DFT results

Formula, Space group, System, Theory, Remark, Formation energy [eV]
Sb₂Sc₆W, P31m, "point defect Vac_Sc⁰ (11-fold site), 27-atom cell, from the pure elements", vdW-DF3-opt1, doubtful: it includes the strain energy of another functional's geometry, 2.65
ordered Cs₀.₇₅K₀.₂₅Cl, Cmmm, "point defect Cs_K⁰, 32-atom cell, from the pure elements", DFT-LDA, -, -0.21
In2NAs, Pmc21, "neutral In vacancy (site 1 of 2), 32-atom cell, from the pure elements", WC, doubtful: it includes the strain energy of another functional's geometry, 3.26
Ga₄TaZn₂, I4/mmm, "point defect Gaᵢ⁰, 28-atom cell, from the pure elements", GGA-PBEsol, doubtful, 0.66
Au₆HfIn, C2/m, "point defect Vac_Au⁰ (next to 8 Au, 1 Hf and 3 In), 32-atom cell, from the pure elements", PET-OMat-S (machine-learned potential), -, 0.31
Ni₂Si₄Zr₃, C2/m, "point defect Vac_Si⁰ (4-fold site), 27-atom cell, from the pure elements", rMS-RPBEl, doubtful: it includes the strain energy of another functional's geometry, 3.15
Ru3IrCu2Al6, P4/mmm, "neutral Al vacancy (next to 6 Al and 8 Ru), 48-atom cell, from the pure elements", PET-MAD-S 1.6 (machine-learned potential), -, 4.74
NbRu₆Ta₂Ti₃, I4/mmm, "point defect Vac_Ru⁰ (next to 2 Nb, 2 Ta and 4 Ti), 24-atom cell, from the pure elements", GGA-PBEsol, -, 1.68
CdAl2Te4, P-42m, "neutral Al-on-Cd antisite, 28-atom cell, from the pure elements", r²SCAN+D3(BJ)-ATM, doubtful, 1.14
CoFe₃, P4/nmm, "point defect Vac_Co⁰, 32-atom cell, Co-rich", MACE-MPA-0 (machine-learned potential), -, 2.17
Hg₄MgSeTe₄, Imm2, "point defect Se_Hg⁰ (site 1 of 4), 30-atom cell, from the pure elements", r²SCAN+D3(BJ)-ATM, -, 1.47
HfMoRhZr, F-43m, "point defect Rh_Zr⁰, 32-atom cell, from the pure elements", SCAN+rVV10, doubtful: it includes the strain energy of another functional's geometry, 1.04